Simulation summary

At the r2SCAN+U level, SrCo2F6 in No. 162 shows a phonon contribution to the Helmholtz free energy (T = 50 K) of 45 meV atom⁻¹, a phonon contribution to the Helmholtz free energy (T = 100 K) of 43 meV atom⁻¹, a phonon contribution to the Helmholtz free energy (T = 200 K) of 29 meV atom⁻¹, a phonon contribution to the Helmholtz free energy (T = 298 K) of 6 meV atom⁻¹, a phonon contribution to the Helmholtz free energy (T = 600 K) of -105 meV atom⁻¹ and a phonon contribution to the Helmholtz free energy (T = 1000 K) of -310 meV atom⁻¹. At the r²SCAN level, Fe3Al2Si3 in No. 2 shows a phonon contribution to the Helmholtz free energy (T = 50 K) of 58 meV atom⁻¹, a phonon contribution to the Helmholtz free energy (T = 100 K) of 57 meV atom⁻¹, a phonon contribution to the Helmholtz free energy (T = 200 K) of 50 meV atom⁻¹, a phonon contribution to the Helmholtz free energy (T = 298 K) of 34 meV atom⁻¹, a phonon contribution to the Helmholtz free energy (T = 600 K) of -51 meV atom⁻¹ and a phonon contribution to the Helmholtz free energy (T = 1000 K) of -222 meV atom⁻¹. According to r2SCAN+rVV10, 1T-PtS2 in No. 164 has a phonon contribution to the Helmholtz free energy (T = 50 K) of 47 meV atom⁻¹, a phonon contribution to the Helmholtz free energy (T = 100 K) of 44 meV atom⁻¹, a phonon contribution to the Helmholtz free energy (T = 200 K) of 32 meV atom⁻¹, a phonon contribution to the Helmholtz free energy (T = 298 K) of 10 meV atom⁻¹, a phonon contribution to the Helmholtz free energy (T = 600 K) of -96 meV atom⁻¹ and a phonon contribution to the Helmholtz free energy (T = 1000 K) of -295 meV atom⁻¹. At the r2SCAN+U level, Cr2O(PO4) in No. 15 shows a phonon contribution to the Helmholtz free energy (T = 50 K) of 87 meV atom⁻¹, a phonon contribution to the Helmholtz free energy (T = 100 K) of 86 meV atom⁻¹, a phonon contribution to the Helmholtz free energy (T = 200 K) of 79 meV atom⁻¹, a phonon contribution to the Helmholtz free energy (T = 298 K) of 66 meV atom⁻¹, a phonon contribution to the Helmholtz free energy (T = 600 K) of -5 meV atom⁻¹ and a phonon contribution to the Helmholtz free energy (T = 1000 K) of -153 meV atom⁻¹. At the r²SCAN level, Na2CN2 in No. 12 shows a phonon contribution to the Helmholtz free energy (T = 50 K) of 85 meV atom⁻¹, a phonon contribution to the Helmholtz free energy (T = 100 K) of 84 meV atom⁻¹, a phonon contribution to the Helmholtz free energy (T = 200 K) of 73 meV atom⁻¹, a phonon contribution to the Helmholtz free energy (T = 298 K) of 55 meV atom⁻¹, a phonon contribution to the Helmholtz free energy (T = 600 K) of -35 meV atom⁻¹ and a phonon contribution to the Helmholtz free energy (T = 1000 K) of -207 meV atom⁻¹. According to r2SCAN+rVV10, RbSnSe2S in No. 2 has a phonon contribution to the Helmholtz free energy (T = 50 K) of 24 meV atom⁻¹, a phonon contribution to the Helmholtz free energy (T = 100 K) of 17 meV atom⁻¹, a phonon contribution to the Helmholtz free energy (T = 200 K) of -11 meV atom⁻¹, a phonon contribution to the Helmholtz free energy (T = 298 K) of -49 meV atom⁻¹, a phonon contribution to the Helmholtz free energy (T = 600 K) of -211 meV atom⁻¹ and a phonon contribution to the Helmholtz free energy (T = 1000 K) of -484 meV atom⁻¹. According to r2SCAN+U, Ti2VO5 in No. 15 has a phonon contribution to the Helmholtz free energy (T = 50 K) of 71 meV atom⁻¹, a phonon contribution to the Helmholtz free energy (T = 100 K) of 70 meV atom⁻¹, a phonon contribution to the Helmholtz free energy (T = 200 K) of 63 meV atom⁻¹, a phonon contribution to the Helmholtz free energy (T = 298 K) of 50 meV atom⁻¹, a phonon contribution to the Helmholtz free energy (T = 600 K) of -26 meV atom⁻¹ and a phonon contribution to the Helmholtz free energy (T = 1000 K) of -182 meV atom⁻¹. According to r2SCAN+rVV10, Se2Cl2 in P21/c has a phonon contribution to the Helmholtz free energy (T = 50 K) of 24 meV atom⁻¹, a phonon contribution to the Helmholtz free energy (T = 100 K) of 16 meV atom⁻¹, a phonon contribution to the Helmholtz free energy (T = 200 K) of -12 meV atom⁻¹, a phonon contribution to the Helmholtz free energy (T = 298 K) of -52 meV atom⁻¹, a phonon contribution to the Helmholtz free energy (T = 600 K) of -216 meV atom⁻¹ and a phonon contribution to the Helmholtz free energy (T = 1000 K) of -493 meV atom⁻¹. According to r²SCAN, Hf3TiN4 in No. 166 has a phonon contribution to the Helmholtz free energy (T = 50 K) of 61 meV atom⁻¹, a phonon contribution to the Helmholtz free energy (T = 100 K) of 60 meV atom⁻¹, a phonon contribution to the Helmholtz free energy (T = 200 K) of 49 meV atom⁻¹, a phonon contribution to the Helmholtz free energy (T = 298 K) of 31 meV atom⁻¹, a phonon contribution to the Helmholtz free energy (T = 600 K) of -61 meV atom⁻¹ and a phonon contribution to the Helmholtz free energy (T = 1000 K) of -239 meV atom⁻¹. At the r²SCAN level, Cs2PaF7 in No. 15 shows a phonon contribution to the Helmholtz free energy (T = 50 K) of 38 meV atom⁻¹, a phonon contribution to the Helmholtz free energy (T = 100 K) of 33 meV atom⁻¹, a phonon contribution to the Helmholtz free energy (T = 200 K) of 13 meV atom⁻¹, a phonon contribution to the Helmholtz free energy (T = 298 K) of -17 meV atom⁻¹, a phonon contribution to the Helmholtz free energy (T = 600 K) of -149 meV atom⁻¹ and a phonon contribution to the Helmholtz free energy (T = 1000 K) of -382 meV atom⁻¹. According to r²SCAN, alpha-Cs2MoO4 in No. 62 has a phonon contribution to the Helmholtz free energy (T = 50 K) of 50 meV atom⁻¹, a phonon contribution to the Helmholtz free energy (T = 100 K) of 44 meV atom⁻¹, a phonon contribution to the Helmholtz free energy (T = 200 K) of 20 meV atom⁻¹, a phonon contribution to the Helmholtz free energy (T = 298 K) of -13 meV atom⁻¹, a phonon contribution to the Helmholtz free energy (T = 600 K) of -151 meV atom⁻¹ and a phonon contribution to the Helmholtz free energy (T = 1000 K) of -390 meV atom⁻¹. According to r2SCAN+U, GdFeO3 in No. 62 has a phonon contribution to the Helmholtz free energy (T = 50 K) of 59 meV atom⁻¹, a phonon contribution to the Helmholtz free energy (T = 100 K) of 58 meV atom⁻¹, a phonon contribution to the Helmholtz free energy (T = 200 K) of 48 meV atom⁻¹, a phonon contribution to the Helmholtz free energy (T = 298 K) of 31 meV atom⁻¹, a phonon contribution to the Helmholtz free energy (T = 600 K) of -61 meV atom⁻¹ and a phonon contribution to the Helmholtz free energy (T = 1000 K) of -239 meV atom⁻¹. At the r²SCAN level, C-type Pm2O3 shows a phonon contribution to the Helmholtz free energy (T = 50 K) of 53 meV atom⁻¹, a phonon contribution to the Helmholtz free energy (T = 100 K) of 51 meV atom⁻¹, a phonon contribution to the Helmholtz free energy (T = 200 K) of 40 meV atom⁻¹, a phonon contribution to the Helmholtz free energy (T = 298 K) of 20 meV atom⁻¹, a phonon contribution to the Helmholtz free energy (T = 600 K) of -79 meV atom⁻¹ and a phonon contribution to the Helmholtz free energy (T = 1000 K) of -269 meV atom⁻¹. According to r2SCAN+rVV10, La2Se3 in P21/m has a phonon contribution to the Helmholtz free energy (T = 50 K) of 21 meV atom⁻¹, a phonon contribution to the Helmholtz free energy (T = 100 K) of 16 meV atom⁻¹, a phonon contribution to the Helmholtz free energy (T = 200 K) of -10 meV atom⁻¹, a phonon contribution to the Helmholtz free energy (T = 298 K) of -47 meV atom⁻¹, a phonon contribution to the Helmholtz free energy (T = 600 K) of -205 meV atom⁻¹ and a phonon contribution to the Helmholtz free energy (T = 1000 K) of -474 meV atom⁻¹. According to r²SCAN, MgNi3B2 in No. 181 has a phonon contribution to the Helmholtz free energy (T = 50 K) of 62 meV atom⁻¹, a phonon contribution to the Helmholtz free energy (T = 100 K) of 61 meV atom⁻¹, a phonon contribution to the Helmholtz free energy (T = 200 K) of 52 meV atom⁻¹, a phonon contribution to the Helmholtz free energy (T = 298 K) of 36 meV atom⁻¹, a phonon contribution to the Helmholtz free energy (T = 600 K) of -51 meV atom⁻¹ and a phonon contribution to the Helmholtz free energy (T = 1000 K) of -222 meV atom⁻¹. At the r²SCAN level, MgCu2-type BaPd2 shows a phonon contribution to the Helmholtz free energy (T = 50 K) of 18 meV atom⁻¹, a phonon contribution to the Helmholtz free energy (T = 100 K) of 10 meV atom⁻¹, a phonon contribution to the Helmholtz free energy (T = 200 K) of -19 meV atom⁻¹, a phonon contribution to the Helmholtz free energy (T = 298 K) of -59 meV atom⁻¹, a phonon contribution to the Helmholtz free energy (T = 600 K) of -229 meV atom⁻¹ and a phonon contribution to the Helmholtz free energy (T = 1000 K) of -515 meV atom⁻¹. According to r2SCAN+U, MnTiO3 in No. 161 has a phonon contribution to the Helmholtz free energy (T = 50 K) of 65 meV atom⁻¹, a phonon contribution to the Helmholtz free energy (T = 100 K) of 64 meV atom⁻¹, a phonon contribution to the Helmholtz free energy (T = 200 K) of 57 meV atom⁻¹, a phonon contribution to the Helmholtz free energy (T = 298 K) of 41 meV atom⁻¹, a phonon contribution to the Helmholtz free energy (T = 600 K) of -41 meV atom⁻¹ and a phonon contribution to the Helmholtz free energy (T = 1000 K) of -207 meV atom⁻¹. According to r²SCAN, ThCr2Si2-type LaCo2P2 in No. 139 has a phonon contribution to the Helmholtz free energy (T = 50 K) of 43 meV atom⁻¹, a phonon contribution to the Helmholtz free energy (T = 100 K) of 40 meV atom⁻¹, a phonon contribution to the Helmholtz free energy (T = 200 K) of 26 meV atom⁻¹, a phonon contribution to the Helmholtz free energy (T = 298 K) of 2 meV atom⁻¹, a phonon contribution to the Helmholtz free energy (T = 600 K) of -111 meV atom⁻¹ and a phonon contribution to the Helmholtz free energy (T = 1000 K) of -320 meV atom⁻¹. According to r²SCAN, Zn3CrN4 in No. 31 has a phonon contribution to the Helmholtz free energy (T = 50 K) of 72 meV atom⁻¹, a phonon contribution to the Helmholtz free energy (T = 100 K) of 70 meV atom⁻¹, a phonon contribution to the Helmholtz free energy (T = 200 K) of 61 meV atom⁻¹, a phonon contribution to the Helmholtz free energy (T = 298 K) of 45 meV atom⁻¹, a phonon contribution to the Helmholtz free energy (T = 600 K) of -38 meV atom⁻¹ and a phonon contribution to the Helmholtz free energy (T = 1000 K) of -204 meV atom⁻¹. At the r²SCAN level, CoNi7Si8 in No. 2 shows a phonon contribution to the Helmholtz free energy (T = 50 K) of 50 meV atom⁻¹, a phonon contribution to the Helmholtz free energy (T = 100 K) of 48 meV atom⁻¹, a phonon contribution to the Helmholtz free energy (T = 200 K) of 38 meV atom⁻¹, a phonon contribution to the Helmholtz free energy (T = 298 K) of 20 meV atom⁻¹, a phonon contribution to the Helmholtz free energy (T = 600 K) of -78 meV atom⁻¹ and a phonon contribution to the Helmholtz free energy (T = 1000 K) of -265 meV atom⁻¹. At the r2SCAN+rVV10 level, vacancy-ordered double perovskite Cs2TeCl6 shows a phonon contribution to the Helmholtz free energy (T = 50 K) of 21 meV atom⁻¹, a phonon contribution to the Helmholtz free energy (T = 100 K) of 14 meV atom⁻¹, a phonon contribution to the Helmholtz free energy (T = 200 K) of -15 meV atom⁻¹, a phonon contribution to the Helmholtz free energy (T = 298 K) of -55 meV atom⁻¹, a phonon contribution to the Helmholtz free energy (T = 600 K) of -221 meV atom⁻¹ and a phonon contribution to the Helmholtz free energy (T = 1000 K) of -502 meV atom⁻¹. According to r²SCAN, Si-wadeite (K2Si4O9) has a phonon contribution to the Helmholtz free energy (T = 50 K) of 91 meV atom⁻¹, a phonon contribution to the Helmholtz free energy (T = 100 K) of 90 meV atom⁻¹, a phonon contribution to the Helmholtz free energy (T = 200 K) of 83 meV atom⁻¹, a phonon contribution to the Helmholtz free energy (T = 298 K) of 69 meV atom⁻¹, a phonon contribution to the Helmholtz free energy (T = 600 K) of -3 meV atom⁻¹ and a phonon contribution to the Helmholtz free energy (T = 1000 K) of -150 meV atom⁻¹. At the r²SCAN level, Na4IrO4 in I4/m shows a phonon contribution to the Helmholtz free energy (T = 50 K) of 54 meV atom⁻¹, a phonon contribution to the Helmholtz free energy (T = 100 K) of 52 meV atom⁻¹, a phonon contribution to the Helmholtz free energy (T = 200 K) of 41 meV atom⁻¹, a phonon contribution to the Helmholtz free energy (T = 298 K) of 21 meV atom⁻¹, a phonon contribution to the Helmholtz free energy (T = 600 K) of -79 meV atom⁻¹ and a phonon contribution to the Helmholtz free energy (T = 1000 K) of -268 meV atom⁻¹. At the r2SCAN+rVV10 level, NaCl-type RbI shows a phonon contribution to the Helmholtz free energy (T = 50 K) of 8 meV atom⁻¹, a phonon contribution to the Helmholtz free energy (T = 100 K) of -4 meV atom⁻¹, a phonon contribution to the Helmholtz free energy (T = 200 K) of -46 meV atom⁻¹, a phonon contribution to the Helmholtz free energy (T = 298 K) of -100 meV atom⁻¹, a phonon contribution to the Helmholtz free energy (T = 600 K) of -309 meV atom⁻¹ and a phonon contribution to the Helmholtz free energy (T = 1000 K) of -648 meV atom⁻¹.